Computed values

[HSE06 hybrid DFT] Zr7I6Br8 [R3]: theoretical energy gap = 1.06 eV
[DD-r2SCANH with spin-orbit coupling] Tl2GeS4 [P-1]: theoretical energy gap = 2.79 eV
[r2SCAN+rVV10] Ba8PtTe5 [R-3m]: theoretical energy gap = 0.00 eV
[HSE06 hybrid DFT] RaNbO3 [Pm-3m]: theoretical energy gap = 0.00 eV
[HSE06 hybrid DFT] 12H-SiAlON (Al5SiO2N5) [P63mc]: theoretical energy gap = 3.45 eV
[r2SCAN+U] Cu2Ta4O11 [Cc]: theoretical energy gap = 1.99 eV
[GW (G0W0@r2SCAN)] GaAlS3 [Cc]: theoretical energy gap = 3.99 eV
[HSE06 hybrid DFT] Sr3LaBi3 [P213]: theoretical energy gap = 1.11 eV
[HSE06 hybrid DFT] Zn3TeS2 [Cc]: theoretical energy gap = 2.58 eV
[DD-RSH-CAM] silicon carbide (SiC) [Pbca]: theoretical energy gap = 3.84 eV; vs observed: SiC (α (mainly 6H), P63mc): band gap 2.86 eV (298 K)
[r2SCAN meta-GGA] Ag9Zn2Si2 [I-43m]: theoretical energy gap = 0.00 eV
[HSE06 hybrid DFT] Ga7Ti2V7O32 [P1]: theoretical energy gap = 3.32 eV